{"formula": "a-InGaZnO₄ (low density, 5.24 g/cc)", "case": "O atom (bonded to 2 In and 2 Zn; 3.89 Å from the defect) at interstitial H (charge +1; as a hydroxyl; nearest metals In at 2.6 Å, Zn at 2.6 Å, Ga at 2.7 Å, In at 2.8 Å and Zn at 2.8 Å)", "xc": "HSE06 on r²SCAN geometries", "remark": "such values missed their lab check; a learned potential made the glass", "quadrupole coupling C_Q of ¹⁷O [MHz]": -1.77}